Computed values

According to DFT (r2SCAN), the (10-10) surface of CdS (space group P63/mmc) (6.6 Å film) has an average nearest-neighbor distance of 2.673 Å, a film thickness measured between the outermost atomic centers of 5.398 Å and a minimum distance between any two atoms of 2.659 Å.
According to DFT-PBEsol, the (110) surface of L10 NiFe (space group P4/mmm) (8.7 Å film) has an average nearest-neighbor distance of 2.440 Å, a film thickness measured between the outermost atomic centers of 6.972 Å and a minimum distance between any two atoms of 2.423 Å.
At the DFT (r2SCAN) level, the (111) surface of vacancy-ordered double perovskite Cs2SnCl6 (space group Fm-3m) (6.0 Å film) shows an average nearest-neighbor distance of 2.711 Å, a film thickness measured between the outermost atomic centers of 2.820 Å and a minimum distance between any two atoms of 2.457 Å.
At the DFT-PBEsol level, bcc Fe(111) surface (space group Im-3m, no. 229) (10.5 Å thick layer) shows an average nearest-neighbor distance of 2.351 Å and a film thickness measured between the outermost atomic centers of 9.412 Å.
At the DFT (LDA) level, HfTaSi4(100) surface (space group Pmma, no. 51) (5.4 Å thick layer) shows an average nearest-neighbor distance of 2.492 Å, a film thickness measured between the outermost atomic centers of 3.852 Å and a minimum distance between any two atoms of 2.339 Å.
According to DFT-PBE, TiPdGe(10-10) surface (space group P-62m, no. 189) (9.6 Å thick layer) has an average nearest-neighbor distance of 2.568 Å, a film thickness measured between the outermost atomic centers of 8.284 Å and a minimum distance between any two atoms of 2.452 Å.
According to DFT-PBEsol, TaGaAs(001) surface (space group C2, no. 5) (4.5 Å thick layer) has an average nearest-neighbor distance of 2.597 Å, a film thickness measured between the outermost atomic centers of 2.843 Å and a minimum distance between any two atoms of 2.559 Å.
According to DFT (LDA), a (001) film of CuAl5 (about 13 Å thick ({111} on the underlying cubic axes), with Mg for the outermost Al) has an average nearest-neighbor distance of 2.631 Å, an out-of-plane distance between the outermost atoms of 12.11 Å and a distance from a substituent to the closest unsubstituted atom of the slab of 2.879 Å.